ωB97X-D3(BJ) gives gaseous Ni(dmap)2⁻ (doublet, anion of: bis(1-dimethylamino-2-propoxo)nickel) a Hirshfeld charge on the Ni atom of 0.01 e, a Hirshfeld charge on each 1-dimethylamino-2-propoxo ligand of -0.51 e, a Hirshfeld spin population on the Ni atom of 0.91 and a Hirshfeld spin population on each 1-dimethylamino-2-propoxo ligand of 0.05.